First-principles data

The etch step SF4(g) → F (on 2 Zn) + SF3 (on 1 O) (SF4 breaking its S-F bond) on clean (10-10) face of ZnO in the wurtzite structure (1.34 nm² cell) was studied in rev-vdW-DF2//r²SCAN+rVV10 (remark: not checked against measurements; the adsorbed state is a chemically bound adduct; the path starts from an adduct), where its reactant adsorption energy (negative if bound) equals -1.32 eV.

Within r²SCAN+rVV10, a gain peak (mostly the antisymmetric C-H stretch of CH3 bonded to Ga) in the infrared difference spectrum (after less before, reacting groups only, field normal to the surface, 20 cm-1 line width) of the step Hf-O-H* + GaMe3 → Hf-O-GaMe2* + CH4 (earlier: HfCl4 binds at O-H and loses Cl as HCl, then H2O replaces the grafted group's Cl with OH, releasing HCl (three times)) on alpha-cristobalite SiO2 (101) surface carrying 4.9 × 10¹⁴ single silanols/cm² (1.6 nm² cell) (remark: not checked against measurements; the product may have lower forms) is found to have a per-cell gain in infrared absorption intensity, given as that of one equally tall line of 8.6 km/mol.

Within DFT-HSE06, a Si dangling bond (backed by three C) with added OH near the interface of SiO2 on the polar faces of 4H-SiC (model 2) (0.8 Å into the 4H-SiC from interface 1, the Si face, (0001), of 4H-SiC against SiO2) (remark: one site in one model; shallow levels aren't counted; a lower structure may be missing; its depth differs with its charge) is found to have a stable net charge throughout the forbidden gap of the 4H polytype of SiC of 0.00 e.

Within r²SCAN ΔSCF on r²SCAN+rVV10 geometries, a C atom (in CHO2; bonded to H and 2 O) of reacted HCOOH (split into CHO2 (on Y) and H (on O)) on bixbyite-phase Y2O3(111) after hydroxylation, with 3.1 OH/nm² in bridging positions (coverage 0.52 per nm²) (remark: not checked against measurements; other products may be lower) is found to have a ΔE_IS(C 1s) relative to C bonded to H and 2 O in gaseous HCOOH of -0.91 eV.

The etch step (*Ge)2GeF2 + HF(g) + HF(g) → (*Ge)GeF3 + *GeH + HF(g) (HF breaking the Ge-Ge back bond, with a second HF as the proton's relay; once the site has reacted with 1 HF) on H-terminated Ge(111) (one H per surface Ge atom) (1.25 nm² cell) was studied in r²SCAN+rVV10, where its lower bound on the imaginary frequency of the transition state equals 1242 cm^-1.

F-substituted α-Ga2O3 (R-3c) ([F] = 1.3×10²¹ cm⁻³, 2.08% of O sites) (periodic array of neutral dopants, at the undoped r2SCAN lattice, no spin-orbit coupling) was studied in DFT-r2SCAN (remark: not checked against measurements), where its scattering potential of the dopant for conduction electrons (product of cell volume and r.m.s. matrix element, wave vector change 0.70 Å⁻¹, 1.31 eV from the band edge) equals 30 eV Å³.

Within ωB97M-V/C-PCM//B3LYP-D4 with no outer waters, the substitution of H2O in [Pd(H2O)4]²⁺ by I⁻ to give [PdI(H2O)3]⁺ in water (remark: the same calculation in ωB97M-V/SMD missed its lab check) is found to have a log10 of the association constant at 25 °C of 16.5.

Within rev-vdW-DF2, solid La2(C2H12B2N)6 (C2H12B2N has SMILES [BH3-][N+]([BH3-])(C)C) (molecular crystal, space group Pna21, 4 formula units per primitive cell, hypothetical packing copied from the Y analogue) is found to have a ⟨La–B⟩ of 2.864 angstrom, a shortest non-bonded C...H distance between molecules of 2.62 angstrom, a shortest intermolecular hydrogen–hydrogen contact distance of 2.20 angstrom and a shortest non-bonded B...H distance between molecules of 2.96 angstrom.